Simulation summary

In on Ge's site in free-standing monolayer GeS (puckered) by r²SCAN+rVV10+SOC (remark: such values missed their lab check) -> (0/+) charge transition level above the VBM 0.28 eV, donor ionization energy (0/+) 1.68 eV, (+1/0) transition level referenced to vacuum -5.06 eV, acceptor ionization energy (−/0) 0.96 eV, (−/0) charge transition level below the CBM 0.99 eV, (0/-1) transition level referenced to vacuum -4.37 eV
gas-phase dissociative ionization e⁻ + SiH2Me → SiH2 + CH3⁺ + 2 e⁻ by B2GP-PLYP-D3(BJ)//ωB97X-D3(BJ) (remark: not checked against measurements) -> thermochemical threshold at 0 K 12.55 eV
Mo(110) with half a monolayer of O adsorbed at three-fold hollows in a (2×1) pattern, intact adsorbed Hf(OMe)4, θ = 0.89 nm⁻² by r²SCAN on r²SCAN+rVV10 geometries -> electron work function (EWF) with adsorbate 4.25 eV
ZrO2:Ba (Pca2₁, 6.25% cation-site substitution, 3.12% of O sites vacant for charge balance), (111) growth plane, -2% biaxial strain, disorder represented by a single quasi-random Zr30Ba2O62 supercell by r²SCAN+rVV10 -> Z*(Ba), mean 2.87 e, Z*(Zr), mean 5.33 e, Z*(O), mean -2.67 e
Ge (Fd-3m) doped with 1.85 at.% substitutional Bi (8.1×10²⁰ cm⁻³), periodically repeated neutral impurity with -43m point symmetry, at the pure host's r2SCAN lattice constants by DFT (r2SCAN) (remark: not checked against measurements) -> average bond length around Bi 2.681 Å, Bi offset from the regular lattice position 0.00 Å, average nearest-neighbor distance of the replaced atom in the undoped crystal 2.458 Å
breakdown of CH3NH2 already adsorbed on tungsten (110) into CH3* and NH2* by r²SCAN+rVV10//rev-vdW-DF2 (remark: not checked against measurements) -> reaction energy relative to isolated adsorbed species, without coadsorbate interactions -1.47 eV
ZnO, Cu_Zn–V_O, ground-state configuration in each charge state by DFT (r2SCAN) (remark: not checked against measurements) -> ΔV_rel (q = +2, EF = EV) 13.3 Å3, relaxation volume in charge state +2 with the Fermi level at the conduction band minimum 16.6 Å3, dE_f/dε_∥ ((001) biaxial strain, tension positive, charge state +2, EF = E_VBM) -200 meV/%, strain derivative of the defect formation energy for uniaxial stress along [100] (tensile strain positive), charge state +2, EF at the VBM, minimum over defect orientations -65 meV/%, max ∂E_form/∂ε for [100] uniaxial stress, tension positive, maximum taken over orientations, charge state q = +2, εF = VBM -46 meV/%
3-hexyne adsorbed on amorphous Si3N4 with 4.3 NH2 and 4.3 NH per nm², coverage 0.86 per nm², reacted: 1 of its C on 1 N, 1 of its C on 1 Si, inserted into a surface bond, and in the surface 1 Si-N bond opened by rev-vdW-DF2//r²SCAN+rVV10 (remark: not checked against measurements; one small patch, and a learned potential made the glass; the surface is metastable, as it has a lower form; other products may be lower) -> reactive adsorption energy relative to the gas-phase molecule (negative = exothermic) -1.57 eV
polar orthorhombic (Pca21) HfO2 with Gd on 6.25% of the cation sites and compensating vacancies on 1.56% of the O sites, (001) film at 0% biaxial strain, one quasi-random Hf30Gd2O63 cell by r²SCAN+rVV10 (remark: not checked against measurements) -> orientationally averaged static dielectric constant, clamped cell 21.2, static relative permittivity εr along the film normal at constant strain 22.3, mean electronic dielectric constant 4.69, clamped static relative permittivity along a (long axis) 18.8, ε22^S (static) 22.5, static k value along the polar c axis at fixed strain 22.3
Si (space group P6_3/mmc, no. 194), Si-site Al substitution at the I3 (T2) fault lying in the (0001) plane, in the q = -1 charge state by r²SCAN (VASP) -> net atomic charge of Al from Bader analysis, site nearest the fault plane 1.9 e, d_min(Al–Si) at the site closest to the fault plane 2.406 Å, distance of the Al atom from its nominal position when occupying the site nearest the fault plane 0.01 Å, Bader charge of Al far from the fault 1.9 e, distance from Al to its nearest Si neighbor in the bulk-like region far from the fault 2.411 Å, distance of the Al atom from its ideal site in the bulk-like region far from the fault 0.00 Å
single Ag-for-Cu substitution 3.5 Å under the terminating Al plane of θ-CuAl2(001) by BEEF-vdW on rescaled rev-vdW-DF2 geometries (remark: the same calculation in rev-vdW-DF2 missed its lab check on pure metals) -> E_sub (Ag replacing Cu, solid Ag and Cu as references) 0.94 eV
zinc blende AlN with Li on 4.17% of the cation sites and V on 4.17% of the cation sites, stress-free, one quasi-random Al44Li2V2N48 cell by HSE06 on r²SCAN+rVV10 geometries (remark: not checked against measurements; a structure has almost no gap, so the k-mesh may be too coarse) -> ΔE vs. wurtzite (B4) 84.2 meV per formula unit
NO(ads) on tetragonal WSi2(112), Si termination, cell cross-section 1.24 nm^2 by r²SCAN+rVV10//rev-vdW-DF2 (remark: not checked against measurements) -> integral adsorption energy per adsorbate at 0.8 nm⁻² (negative if bound) -2.72 eV
SiO2(0001) (α-quartz, 9.7 geminal silanols/nm²), C atom (bonded to 3 H and Al; one of 2 alike) of intact adsorbed AlMe2Cl, θ = 0.70 nm⁻² by PBEsol ΔSCF on r²SCAN+rVV10 geometries (remark: its lab check passed, but had no case like this) -> EB(C 1s) (adsorbate-free surface E_vac = 0, calibrated to one experimental line) 288.60 eV
Al self-diffusion along the coincidence interface of Al(111) with Al2-terminated α-Al2O3(0001), matched at 3:1 surface cells, rotated by 30°, Al2O3 strained by 2.8% and 2.8% by DFT (r2SCAN) (remark: this method missed its lab check; an idealized interface; the interface's composition is only metastable; a lower structure of the clean boundary exists) -> energy required to form an Al vacancy 0.81 eV, E^f_SIA (Al) 2.35 eV
cristobalite-like GeSe2 (space group I-42d), As on Se's site, with the pure elements as reservoirs by r²SCAN+rVV10 with HSE06 band edges (remark: not checked against measurements) -> defect formation energy E^f for a mid-gap Fermi level 1.27 eV, equilibrium charge state for a mid-gap Fermi level 0.00 e